A Zn atom (bonded to 4 O; 3.45 Å from the defect) at an O vacancy holding one H (charge -1; as H on metal; the missing O was bonded to 3 In and 1 Zn; nearest metals Zn at 2.1 Å, In at 2.3 Å, In at 2.5 Å, In at 2.5 Å and In at 2.8 Å) in amorphous InGaZnO4 of low density (5.53 g/cm³) was studied in r2SCAN (remark: not checked against measurements; a learned potential made the glass; it may ionize in a larger cell; metals trap two of the electrons, and in HSE06 such forms are almost never as stable as charge +1; without the cell's charged background, about 0.2 eV higher per unit of positive charge; with the core hole its sign may differ), where its initial-state Zn 1s binding-energy shift (relative to its element's mean in the defect-free film) equals -0.18 eV and its initial-state Zn 1s binding-energy shift (relative to the same atom without the defect) equals -0.12 eV. A Zn atom (bonded to 4 O; to 5 O without the defect; 2.22 Å from the defect) at an O vacancy (charge +2; the missing O was bonded to 1 In and 3 Zn; nearest metals Zn at 2.0 Å, Zn at 2.2 Å, Zn at 2.5 Å, In at 2.6 Å and In at 3.3 Å) in amorphous indium-zinc oxide (1:5 In:Zn) was studied in r2SCAN (remark: not checked against measurements; a learned potential made the glass; without the cell's charged background, about 0.2 eV higher per unit of positive charge; with the core hole its sign may differ), where its initial-state Zn 1s binding-energy shift (relative to its element's mean in the defect-free film) equals 0.68 eV and its initial-state Zn 1s binding-energy shift (relative to the same atom without the defect) equals 0.96 eV. A Zn atom (bonded to 4 O; 2.52 Å from the defect) at interstitial H (charge -1; as a hydroxyl; nearest metals Zn at 2.5 Å, In at 2.5 Å, Zn at 2.5 Å, In at 2.9 Å and Zn at 3.1 Å) in amorphous indium-zinc oxide (2:1 In:Zn) was studied in r2SCAN (remark: not checked against measurements; a learned potential made the glass; it may ionize in a larger cell; metals trap two of the electrons, and in HSE06 such forms are almost never as stable as charge +1; without the cell's charged background, about 0.2 eV higher per unit of positive charge; with the core hole its sign may differ), where its initial-state Zn 1s binding-energy shift (relative to its element's mean in the defect-free film) equals -0.05 eV and its initial-state Zn 1s binding-energy shift (relative to the same atom without the defect) equals 0.42 eV. A Zn atom (bonded to 4 O; 3.94 Å from the defect) at an O vacancy with one H 3.6 Å away (charge -1; as H on metal; the missing O was bonded to 1 In, 2 Ga and 1 Zn; the metals nearest to the vacant site are Ga at 1.3 Å, In at 1.7 Å, Zn at 2.7 Å, Ga at 3.1 Å and Zn at 3.3 Å) in In-Ga-Zn oxide (amorphous, 2:1:3 metal atomic ratio) was studied in r2SCAN (remark: not checked against measurements; a learned potential made the glass; metals trap two of the electrons, and in HSE06 such forms are almost never as stable as charge +1; without the cell's charged background, about 0.2 eV higher per unit of positive charge; with the core hole its sign may differ), where its initial-state Zn 1s binding-energy shift (relative to its element's mean in the defect-free film) equals -0.17 eV and its initial-state Zn 1s binding-energy shift (relative to the same atom without the defect) equals -0.02 eV.